hydroxylated SiO2(101) in the α-cristobalite phase with 4.9 single (Q³) silanol sites per nm², reaction aniline → NHPh* + H* (by N-H scission, opening one of the surface's Si-O bonds), 1.63 nm² cell, gas at 10 Pa / transition-state theory on HSE06-D3(BJ)//r2SCAN+rVV10 (remark: r2SCAN+rVV10 missed its lab check on sticking probabilities; with estimated vibrations) / log k (base 10, k in s⁻¹) for the surface reaction from the adsorbed state at 250 °C: -7.6